Simulation summary

With DFT (r2SCAN), we obtain for trigonal InAlBP3 (P3m1) a density ρ of 3.539 g/cm³, an average nearest-neighbor distance of 2.214 Å, an a-axis lattice constant of 3.750 Å, a c-axis lattice parameter of 9.462 Å and a d_avg (P site to first-shell neighbours) of 2.325 Å.
With DFT (PBEsol), we obtain for tetragonal CoNiCu2 (I-4m2) a net spin moment of 0.53 μB/atom.